amorphous SiO2 with 4.1 Si-CH3 per nm², one impact of a neutral 25 eV Ar atom, incident along the normal, on a line that passes 1.54 Å from O 3.2 Å below the top and 1.40 Å from O 5.8 Å below the top, slab at 0 K, at the moment of the greatest force on the projectile | HSE06 on r2SCAN geometries (remark: not checked against measurements; one trajectory, not a mean; a learned potential made the glass) | potential energy with respect to the substrate at rest and the projectile at infinite separation: 14.75 eV
fluorinated monoclinic HfO2(-111), with 18.3 F per nm², one impact of a neutral 50 eV Xe atom, incident along the normal, on a line that passes 1.14 Å from F 1.0 Å above the top and 1.30 Å from Hf 0.5 Å below the top, slab at 0 K, at the moment of the greatest force on the projectile | r2SCAN (remark: not checked against measurements; one trajectory, not a mean) | potential energy with respect to the substrate at rest and the projectile at infinite separation: 20.41 eV
rearranged form of amorphous Si3N4 with F and NH, one impact of a neutral 5 eV O atom, incident along the normal, aimed at a point 0.1 Å from the highest Si atom, on a line that passes 0.69 Å from F 0.6 Å above the top and 0.10 Å from Si 0.8 Å below the top, slab at 0 K, at the moment of the greatest force on the projectile | r2SCAN (remark: not checked against measurements; one trajectory, not a mean; a learned potential made the glass) | potential energy with respect to the substrate at rest and the projectile at infinite separation: 2.13 eV
bare W(110) plus 14.2 O/nm², one impact of a neutral 25 eV Ar atom, incident along the normal, aimed at a point 0.1 Å from the highest W atom, on a line that passes 1.59 Å from O 1.2 Å above the top and 1.61 Å from O 1.2 Å above the top, slab at 0 K, at the moment of the greatest force on the projectile | RPBE on r2SCAN geometries (remark: not checked against measurements; one trajectory, not a mean) | potential energy with respect to the substrate at rest and the projectile at infinite separation: 20.15 eV
H-passivated Si(111) (one H per top-layer Si), one impact of a neutral 25 eV Ar atom, incident along the normal, aimed at a point 0.1 Å from the highest Si atom, on a line that passes 0.10 Å from H 1.5 Å above the top and 0.10 Å from Si at the top, slab at 0 K, at the moment of the greatest force on the projectile | r2SCAN+rVV10 on r2SCAN geometries (remark: not checked against measurements; one trajectory, not a mean) | potential energy with respect to the substrate at rest and the projectile at infinite separation: 7.37 eV
monolayer of WS2, one impact of a neutral 25 eV Ar atom, incident along the normal, on a line that passes 1.08 Å from S at the top and 1.12 Å from W 1.6 Å below the top, slab at 0 K, at the moment of the greatest force on the projectile | r2SCAN+rVV10 on r2SCAN geometries (remark: not checked against measurements; one trajectory, not a mean) | potential energy with respect to the substrate at rest and the projectile at infinite separation: 10.64 eV
self-supported h-BN sheet one atomic layer thick, one impact of a neutral 35 eV Ar atom, incident along the normal, aimed at a point 0.1 Å from the highest B atom, on a line that passes 0.10 Å from B at the top and 1.38 Å from N at the top, slab at 0 K, at the moment of the greatest force on the projectile | PBEsol on r2SCAN geometries (remark: not checked against measurements; one trajectory, not a mean) | potential energy with respect to the substrate at rest and the projectile at infinite separation: 16.34 eV
clean Mo(110), one impact of a neutral 35 eV Ar atom, incident along the normal, aimed at a point 0.1 Å from the middle of the widest gap between the top atoms, on a line that passes 1.56 Å from Mo at the top and 1.72 Å from Mo at the top, slab at 0 K, at the moment of the greatest force on the projectile | r2SCAN (remark: not checked against measurements; one trajectory, not a mean) | potential energy with respect to the substrate at rest and the projectile at infinite separation: 17.68 eV